antiparallel bilayer of Sb2Te3 with its upper layer shifted 1/6 of the cell's long diagonal from AbCaB BaCbA stacking, sites lettered from the bottom, anions in capitals, AbCaB CbAcB is at 1/3 / r2SCAN+rVV10 (remark: not checked against measurements) / energy relative to AbCaB CbAcB stacking: 85.71 meV per unit cell / interlayer separation measured between the facing planes of atoms: 3.611 Å / change in electrostatic potential from the bottom vacuum to the top vacuum: 9.1 mV